Task: estimate the r2SCAN+rVV10 result for orthorhombic UOCl$_3$ [Cmcm, orthorhombic].
Answer: atomic volume 25 Å3/atom

Q: What does r2SCAN give for Na7(CO3)2F3 [P-6]?
A: The atomic volume is 12 Å3/atom.